Calculated properties

Formula; Case; Functional; Remark; Result
reaction Al(CH3)3* → Al(CH3)2* + CH3* on Al-terminated RuAl(100) precovered with 2.5 (EtCp) per nm²; 1.61 nm² cell; RPBE//rev-vdW-DF2; "this method puts whole depositions too far uphill; the layer rearranges into a higher form than its reference, and a lower one may exist; an adsorbed state may be short-lived; the search may have missed a lower arrangement of the layer"; reaction energy E_rxn, non-interacting separate adsorbates 1.80 eV
reaction CpH* → (Cp)* + H* on Al-terminated D023-ZrAl3(110); -; optB88-vdW//rev-vdW-DF2; not checked against measurements; reaction energy E_rxn, non-interacting separate adsorbates -0.19 eV
hydroxylated α-Al2O3(0001), with 15.3 bridging OH per nm²; "reaction O-H* + (O)2Ti(OiPr)2* → (O)3Ti(OiPr)* + iPrOH (later ligand exchange; following O-H* + Ti(OiPr)4 → O-Ti(OiPr)3* + iPrOH and then O-H* + O-Ti(OiPr)3* → (O)2Ti(OiPr)2* + iPrOH; the grafted Ti is bonded to two O and one OH of the surface), 1.37 nm² cell"; r2SCAN+rVV10; not checked against measurements; "E(separated products) − E(initial state) 0.75 eV; ΔE_rxn to the adsorbed products, prior to product desorption 0.21 eV; energy cost of releasing the product molecule from the surface into the gas phase 0.54 eV"
reaction Cu(hfac)* + H* → Cu* + Hhfac* on Al/Cu-terminated η2-CuAl(001) (axes b < c < a); Hhfac: hexafluoroacetylacetone (enol), hfac: hexafluoroacetylacetonate; optB88-vdW//rev-vdW-DF2; this method puts whole depositions too far uphill; reaction energy E_rxn, non-interacting separate adsorbates 0.52 eV
clean AlN(0001)-2×2 with Al adatoms; "reaction HCl(g) → Cl* + H* (dissociative adsorption; Cl goes to the Al rest atom and H to the Al adatom) at an adatom and the nearest rest atom (bare Al and bare Al), 1.00 nm² cell"; HSE06-D3(BJ)//r2SCAN+rVV10; not checked against measurements; energy change on going from the separated reactants to the product -3.10 eV
splitting of adsorbed SiBr3I into adsorbed SiBr2I and one bromine adatom on the silicon-terminated (210) face of HfSi (axis lengths b < c < a); -; RPBE//rev-vdW-DF2; "not checked against measurements; an adsorbate has partly split; a pose with a barely broken bond is lower"; reaction energy E_rxn, non-interacting separate adsorbates -0.96 eV
4H-SiC(11-20) passivated with hydrogen except at the sites involved; "reaction CH3* + H* → CH2* + H2(g) (elimination from an adsorbed fragment; the group's H leaves with the other site's H) at two bonded surface atoms (Si-CH3 and C-H), 1.07 nm² cell"; HSE06-D3(BJ)//r2SCAN+rVV10; "not checked against measurements; the path's product lies well above the lowest"; "E(separated products) − E(initial state) 4.36 eV; ΔE_rxn to the adsorbed products, prior to product desorption 4.29 eV; energy cost of releasing the product molecule from the surface into the gas phase 0.07 eV"
Al(CH3CH(CH2)CH3)F* → Al(CH3CH(CH2)CH3)* + F* on Al-terminated Ni2Al3(10-11); -; optB88-vdW//rev-vdW-DF2; this method puts whole depositions too far uphill; reaction energy E_rxn, non-interacting separate adsorbates -0.31 eV
loss of one H atom from adsorbed CHCHCHCHCC to the Rh(100) surface, leaving CCHCHCHCC* and H*; -; optB88-vdW//rev-vdW-DF2; not checked against measurements; reaction energy E_rxn, non-interacting separate adsorbates -0.06 eV
H-terminated diamond(100)-(2×1) with one H per dimer atom; etch step (*C)2(*CH)CH → the surface without it + CH2(g) (CH2 leaving, with its neighbour's H), 1.01 nm² cell; r2SCAN+rVV10; not checked against measurements; energy change of the step to separated products, at the best site found 10.43 eV
otherwise H-covered Si(001)-2×1 with rebonded SB steps; reaction Cl* + H* → HCl(g) (recombinative desorption) at the two atoms of the upper terrace's last dimer (Ge-Cl and Ge-H), 4.73 nm² cell; RPBE//r2SCAN+rVV10; not checked against measurements; ΔE to the non-interacting products (reaction energy) 1.58 eV
amorphous SiO2 surface bearing 4.1 OH groups per nm²; "reaction O-H* + O-Fe(C5H5)* → (O)2Fe* + CpH (later ligand exchange; following O-H* + FeCp2 → O-Fe(C5H5)* + CpH; the grafted Fe is bonded to one O and one OH of the surface), 1.45 nm² cell"; r2SCAN+rVV10; "not checked against measurements; may be largely strain; one patch of a glass that a learned potential made"; ΔE to the non-interacting products (reaction energy) 1.36 eV
the reaction Pt(C2H4)F5* → PtF5* + C2H4* on Pt(111); -; optB88-vdW//rev-vdW-DF2; this method puts whole depositions too far uphill; reaction energy E_rxn, non-interacting separate adsorbates -0.36 eV
reaction AlH(CH3)2* → AlH(CH3)* + CH3* on Al-terminated γ-TiAl(110) precovered with 17.5 F per nm²; 1.37 nm² cell; optB88-vdW//rev-vdW-DF2; "this method puts whole depositions too far uphill; the surface itself rearranges; an adsorbed state may be short-lived; it may split as it lands; the layer rearranges into a lower form than its reference; the layer has a lower arrangement that the search missed; the search may have missed a lower arrangement of the layer; may include a further rebuilding of the surface"; reaction energy E_rxn, non-interacting separate adsorbates -0.60 eV
the reaction CH3CH2CH2* → CH3CH2CH* + H* on Al/Cu-terminated θ-CuAl2(101); -; RPBE//rev-vdW-DF2; not checked against measurements; reaction energy E_rxn, non-interacting separate adsorbates 0.68 eV
hydrogen-passivated Si(100)-2×1 surface with one hydrogen atom on each dimer atom; etch step (*Si)2(*SiH)Si• + XeF2(g) → (*Si)2(*SiH)SiF + XeF(g) (the dangling bond taking F from XeF2), 1.18 nm² cell; rev-vdW-DF2//r2SCAN+rVV10; "not checked against measurements; other bonds change too"; "reaction energy from separated reactants to separated products -2.98 eV; energy of reaction from infinitely separated reactants to surface-bound products prior to desorption -5.85 eV; energy required to desorb the volatile reaction product 2.87 eV"
La2Si2O7 (amorphous); reaction Si-O + H2 → Si-H + H-O of one molecule with one Si-O bond, at one 1.61 Å bond picked as typical, with the attacked Si bonded to 4 O, and the leaving O to 1 Si and 2 La at angles of 100° and 143° to the bond; r2SCAN+rVV10; "this method missed its lab check on reaction energies; a learned potential made the glass; other bonds change too; the search is unsure in glasses with a metal; the attacked bond doesn't fully break"; energy of the product minus that of the free molecule plus the empty glass 1.09 eV
fluorinated β-Ga2O3(010), with 11.6 F per nm²; ligand transfer F* + CH3COCl → Cl* + CH3COF, which hands Cl to a top Ga atom (originally bonded to 3 F and 2 O), 1.37 nm² cell; RPBE//r2SCAN+rVV10; "not checked against measurements; the ligand ends on another atom; the surface is metastable, as it has a lower form"; reaction energy from the separated reactants to the separated products -0.33 eV
reaction Ti(CH3CH(CH3)O)2* → Ti(CH3CH(CH2)O)(CH3CH(CH3)O)* + H* on Si/Ti-terminated C54-TiSi2(131) (axes a < b < c); -; RPBE//rev-vdW-DF2; this method puts whole depositions too far uphill; reaction energy E_rxn, non-interacting separate adsorbates 0.54 eV
the reaction CH3CH2OH* → CH3CH2O* + H* on Ru(0001) precovered with 2.9 tmm per nm²; 1.02 nm² cell, tmm: trimethylenemethane; optB88-vdW//rev-vdW-DF2; not checked against measurements; reaction energy E_rxn, non-interacting separate adsorbates -0.34 eV
reaction Co(tmeda)(C2H4)* → Co(tmeda)* + C2H4* on Co(0001); tmeda: tetramethylethylenediamine; optB88-vdW//rev-vdW-DF2; this method puts whole depositions too far uphill; reaction energy E_rxn, non-interacting separate adsorbates -0.54 eV
reaction Ni(EtCp)2* → Ni(cyclo[C(CHCH3)CHCHCHCH])(EtCp)* + H* on Al-terminated NiAl(100); -; RPBE//rev-vdW-DF2; "this method puts whole depositions too far uphill; a bond is so stretched that an adsorbate may be little more than its pieces"; reaction energy E_rxn, non-interacting separate adsorbates -2.22 eV
loss of one H atom from adsorbed CCCH2CH2CHO to the Ir(100) surface, leaving CCCH2CH2CO* and H*; -; RPBE//rev-vdW-DF2; not checked against measurements; reaction energy E_rxn, non-interacting separate adsorbates -0.74 eV
breakup of surface-bound SiBrI into an adsorbed SiBr fragment and one iodine adatom on the scandium/silicon-terminated (010) face of ScSi (c the shortest axis, b the longest); -; r2SCAN+rVV10//rev-vdW-DF2; "not checked against measurements; an adsorbate has partly split"; reaction energy E_rxn, non-interacting separate adsorbates -1.74 eV
otherwise H-saturated Ge(110); "reaction SiH2CH3* + H* → SiH2* + CH4(g) (elimination from an adsorbed fragment; the group's CH3 leaves with the other site's H) at two bonded surface atoms (Ge-SiH2CH3 and Ge-H), 1.36 nm² cell"; r2SCAN+rVV10; not checked against measurements; energy of reaction to the separated products, best of the sites examined 1.33 eV
the reaction iPr-amd* → CH3CH(CH3)NC(CH2)NCH(CH3)CH3* + H* on Co/Si-terminated CoSi2(110); iPr-amd: N,N'-diisopropylacetamidinate; RPBE//rev-vdW-DF2; not checked against measurements; reaction energy E_rxn, non-interacting separate adsorbates 0.95 eV
the reaction N2H4* → NH2NH* + H* on Mo(110) precovered with 6.2 I per nm²; 1.12 nm² cell; optB88-vdW//rev-vdW-DF2; not checked against measurements; reaction energy E_rxn, non-interacting separate adsorbates -0.95 eV
GeSe2 (amorphous); reaction Ge-Se + H2O → Ge-OH + H-Se of one molecule with one Ge-Se bond, mean over 3 typical bonds; r2SCAN on r2SCAN+rVV10 geometries; "the same calculation in r2SCAN+rVV10 missed its lab check on reaction energies; a learned potential made the glass"; energy of the product minus that of the free molecule plus the empty glass 0.57 eV
amorphous ZnSnO3; reaction Zn-O + NH3 → Zn-NH2 + H-O of one molecule with one Zn-O bond, at one 1.96 Å bond picked for a low product, with the attacked Zn bonded to 4 O, and the leaving O to 3 Zn and 1 Sn at angles of 98°, 109° and 148° to the bond; PBE0-D3(BJ) on r2SCAN+rVV10 geometries; "the same calculation in r2SCAN+rVV10 missed its lab check on reaction energies; a learned potential made the glass; other bonds change too; the search is unsure in glasses with a metal; the attacked bond doesn't fully break; includes a lasting rearrangement of the glass"; energy of the product minus that of the free molecule plus the empty glass 0.30 eV
reaction NiCp2* → Ni(cyclo[CCHCHCHCH])(Cp)* + H* on Ni/Si-terminated NiSi(010) (axes b < a < c); -; rev-vdW-DF2; "this method puts whole depositions too far uphill; an adsorbate's ring lies on the surface, and has nearly left its metal"; reaction energy E_rxn, non-interacting separate adsorbates -1.77 eV
reaction MoBr4* + SiI3* → MoBr3* + SiBrI3* on tetragonal MoSi2(110) with a mixed Mo/Si termination; -; rev-vdW-DF2; this method puts whole depositions too far uphill; reaction energy E_rxn, non-interacting separate adsorbates 1.03 eV
GeS2 (amorphous); reaction S-S + HCl → S-Cl + H-S of one molecule with one S-S bond, mean over 3 typical bonds; r2SCAN on r2SCAN+rVV10 geometries; "the same calculation in r2SCAN+rVV10 missed its lab check on reaction energies; a learned potential made the glass; many such bonds gave no path"; energy of the product minus that of the free molecule plus the empty glass 0.75 eV